{"compound": "Ir", "space_group": "Fm3̄m", "system": "S–vacancy complex, vacancies in thermal equilibrium, H₂S and H₂ partial pressures of 1 bar each, neglecting compound formation", "method": "r²SCAN", "remark": "not checked against measurements", "log10 of the solubility in S atoms per host atom (100 °C)": -37.6, "log10 of the solubility in S atoms per host atom (400 °C)": -21.5, "log10 of the solubility in S atoms per host atom (800 °C)": -13.9}
{"compound": "Mo", "space_group": "Im-3m", "system": "S trapped at a vacancy, vacancies in equilibrium, under 1 bar of S2, if no compound forms", "method": "r2SCAN+rVV10 on rescaled r2SCAN geometries", "remark": "not checked against measurements", "log10 of the solubility in S atoms per host atom (100 °C)": -11.6, "log10 of the solubility in S atoms per host atom (400 °C)": -7.9, "log10 of the solubility in S atoms per host atom (800 °C)": -6.1}
{"compound": "CoAl", "space_group": "Pm3̄m", "system": "S interstitial (Sᵢ), in equilibrium with H₂S and H₂ at 1 bar each, compound phases excluded", "method": "RPBE on rescaled r2SCAN geometries", "remark": "not checked against measurements; run without spin, though r2SCAN would give the crystal moments; the small cell strains the interstitial, raising its energy", "log10 of the solubility in S atoms per host atom (100 °C)": -75.5, "log10 of the solubility in S atoms per host atom (400 °C)": -42.8, "log10 of the solubility in S atoms per host atom (800 °C)": -27.6}
{"compound": "W", "space_group": "Im3̄m", "system": "S interstitial (Sᵢ), 1 bar S₂ atmosphere, in the absence of compound formation", "method": "r²SCAN", "remark": "not checked against measurements", "log10 of the solubility in S atoms per host atom (100 °C)": -79.6, "log10 of the solubility in S atoms per host atom (400 °C)": -46.3, "log10 of the solubility in S atoms per host atom (800 °C)": -30.8}